Task: estimate the transition-state theory on optB88-vdW//r2SCAN+rVV10 result for the reaction Ru(tmm)(CO)3 → Ru(tmm)(CO)2* + CO* (Ru(tmm)(CO)3 = tricarbonyl(trimethylenemethane)ruthenium) at a full inhibitor layer of pinacolborane (bound by HBpin → HBpin*; 2.2 per nm²) on clean TiN (100) facet (1.78 nm² cell, gas at 10 Pa) (remark: not checked against measurements; from a constrained structure, not a true saddle; the product can fall back, so it assumes a further step that takes 1 s; with estimated vibrations).
Answer: log10 of the net rate per site in s⁻¹, ignoring competing reactions (150 °C) -18.5, log10 of the net rate per site in s⁻¹, ignoring competing reactions (250 °C) -17.5 and log10 of the net rate per site in s⁻¹, ignoring competing reactions (350 °C) -16.9

Q: What does r2SCAN+rVV10 give for the reaction [C6H6N]* + HfCl4 → Cl* + [C6H6N]HfCl3 at a full inhibitor layer of aniline (bound by aniline + NH2* → C6H6N* + NH3; 3.8 per nm²) on aminated monoclinic HfO2(001), with 3.8 bridging NH2 and 3.8 bridging OH per nm² (1.06 nm² cell) (remark: not checked against measurements; in the adsorbed product the ligand only bridges to the surface; the slab has a lower form)?
A: The reaction energy (from the separated reactants to the adsorbed products) is -0.41 eV.